DFT results

gas-phase silylation NbH3Cp2 + SiH4 → NbH2(SiH3)Cp2 + H2
functional: ωB97X-D3(BJ)
length of the newly formed Nb–Si bond in the first product: 2.55 Å
Mayer bond order (MBO) of the newly formed Nb–Si bond in the first product: 0.87
Hirshfeld stockholder charge on the first product's niobium atom: 0.39 e
length of the hydrogen–hydrogen bond formed in the second reaction product: 0.76 Å
MBO of the newly formed H–H bond in the second product: 1.00